## NiGeS3 (Amm2)
r2SCAN + spin-orbit coupling results
hole-band spin splitting: 14 meV
α (VB spin splitting): 0.22 eV Å
SOC-induced conduction-band spin splitting: 13 meV

## monoclinic KNa2Ag2Br5 (C2/m)
r2SCAN+rVV10 results
formation energy from the elements: -1.26 eV/atom

## monoclinic NiCr2Se4 (C2/m)
r²SCAN results
average nickel spin moment with its induced spin polarisation included: 1.62 Bohr magnetons
average chromium spin moment with its induced spin polarisation included: 2.86 Bohr magnetons

## triclinic C28H28N2O4 (P-1)
r2SCAN + spin-orbit coupling results
r2SCAN gap with SOC: 2.69 eV